Calculations on an ordered monolayer of the alcohol C10H5F17O (R-OH → RO* + ½ H2, R = 1H,1H,2H,2H-perfluorodecyl) on bare Cu(111) (2.6 molecules per nm², 1 per cell) with rev-vdW-DF2 (remark: this kind of calculation missed its lab check; such changes were mostly too negative) yield a change in work function on coating of 0.12 eV. Calculations on the Mo adatom on the C11b MoSi$_{2}$(103) slab terminated by a plane of Mo and Si atoms (ideal bulk termination) with RPBE (remark: not checked against measurements; its lowest form is Mo on Si's site plus Si adatom; this ideal face wouldn't be stable in equilibrium; may not be converged with the cell's size) yield an effective formation energy (against the bulk, stoichiometric crystal at 300 °C) of 2.03 eV. With r²SCAN-D4/SMD//B3LYP-D4 with 12 explicit outer waters, we obtain for the reduction half-reaction of [TiOCl$_{2}$(OH)(H$_{2}$O)$_{2}$]⁻ in aqueous solution, [TiOCl$_{2}$(OH)(H$_{2}$O)$_{2}$]⁻ + H⁺ + e⁻ → [TiCl$_{2}$(OH)$_{2}$(H$_{2}$O)$_{2}$]⁻ (remark: the method's mean absolute error on like measurements is 0.30 V) a standard reduction potential vs SHE of -0.60 V. With r²SCAN, we obtain for an H atom (of a hydroxyl; nearest O at 0.992 and 1.78 Å; its O has In at 2.21 Å (which has 6 O), In at 2.24 Å (5 O), In at 2.37 Å (6 O)) at interstitial H (charge +1; as a hydroxyl; nearest metals Ga at 2.5 Å, In at 2.6 Å, In at 2.6 Å, In at 2.9 Å and In at 3.1 Å) in amorphous phase of In-Ga-Zn-O with 5:1:3 cation stoichiometry (remark: such values missed their lab check, which had only other elements; a learned potential made the glass) a quadrupole coupling C_Q of ²H of 0.216 MHz and a field-gradient asymmetry η of 0.04. With ωB97M-V//ωB97X-D3(BJ), we obtain for the gas-phase reaction Ti(N(CH3)2)4 + Si(NH2)4 → Ti(N(CH3)2)3(NH2) + Si(NH2)3(N(CH3)2) (second reactant: a molecular model of an amino group; surface modeled: silicon nitride) (remark: not checked against measurements) a reaction enthalpy at 298 K of 12.3 kJ/mol, a Gibbs energy of reaction at 100 °C and 1 bar of 1.4 kJ/mol, a Gibbs energy of reaction at 200 °C and 1 bar of -1.8 kJ/mol, a Gibbs energy of reaction at 300 °C and 1 bar of -5.0 kJ/mol and a Gibbs energy of reaction at 400 °C and 1 bar of -8.3 kJ/mol. Calculations on the etch step (*O)3Si(OH) + HF(g) + NH3(g) → (*O)2SiF(OH) + *OH + NH3(g) (HF breaking the Si-O back bond, with NH3 as the proton's relay) on amorphous SiO2 with 2.1 OSiMe3 and 2.1 OH per nm² (at the Si that starts bonded to O at 1.60, O at 1.61, O at 1.62 and O at 1.65 Å, whose 1.61 Å bond breaks, 1.45 nm² cell) with transition-state theory on HSE06-D3(BJ)//r²SCAN+rVV10 (remark: r2SCAN+rVV10 missed its lab check on barriers; a lower path may exist; a proton is already shared or passed in the adsorbed state; one patch of a glass that a learned potential made; one site of one small amorphous model; the products lie above the transition state) yield a log10 of the rate constant of crossing the barrier in s⁻¹ (from the adsorbed state, 25 °C) of -15.1, a log10 of the rate constant of crossing the barrier in s⁻¹ (from the adsorbed state, 250 °C) of -2.8 and a log10 of the rate constant of crossing the barrier in s⁻¹ (from the adsorbed state, 600 °C) of 3.8. Calculations on Ca on Zr's site next to Ti on Zr's site in monoclinic ZrO2 (space group P21/c) (charge -1, spin 1/2, about C1 symmetry, nucleus: Ti with 6 O at 1.84 to 2.15 Å, part of the defect, 2.83 Å from the atom with the most spin) with HSE (remark: not checked against measurements; this charge is never the stable one) yield a quadrupole coupling eQVzz/h of ⁴⁷Ti of -18.2 MHz and a field-gradient asymmetry η of 0.62. Calculations on Ag on the Si site (AgSi) in C1 N4 Si2 (space group Aea2) with DD-RSH-CAM (remark: less sure for a partly filled d or f shell) yield a transition level above valence band (+2/+1) of 1.75 eV, a transition level below conduction band (+2/+1) of 5.71 eV, a transition level above valence band (+1/-1) of 2.75 eV, a transition level below conduction band (+1/-1) of 4.71 eV, a transition level above valence band (-1/-2) of 3.01 eV and a transition level below conduction band (-1/-2) of 4.45 eV. Calculations on dissociation of adsorbed CH$_{3}$CH$_{2}$C into CH$_{3}$CHC* and H* on Al-terminated ZrAl$_{3}$(110) (D0₂₃ structure) with r²SCAN+rVV10//rev-vdW-DF2 (remark: the same calculation in rev-vdW-DF2 missed its lab check) yield an activation barrier from the adsorbed reactant of 0.61 eV. With r²SCAN-D4//ωB97X-D3(BJ), we obtain for the gas-phase ligand exchange Ti(CH3)2Cp2 + SiH3N(CH3)2 → Ti(N(CH3)2)(CH3)Cp2 + SiH3CH3 (remark: not checked against measurements) an activation enthalpy at 298 K (from separated reactants, singlet path) of 155.4 kJ/mol. Calculations on an added Cl atom (bonded to 1 Al at 2.32 Å; 0.2 Å into the GaAs from the interface) at an As dangling bond (backed by two Ga) with added Cl (charge 0; 0.5 Å into the GaAs from the interface) in a stack of Al$_{2}$O$_{3}$ on the As-terminated GaAs(001) surface with HSE (remark: one small model of the interface; the passivant doesn't stay bonded at the defect; the defect has rebonded away from its first site) yield an intrinsic-atomic-orbital (IAO) charge of Cl (ground state) of -0.33 e. With binary-encounter-Bethe (BEB) theory on G0W0 levels//ωB97X-D3(BJ), we obtain for gaseous CH2F2 (name: difluoromethane) (remark: this method missed its lab check) a peak total electron-impact ionization cross section of 4.78 Å².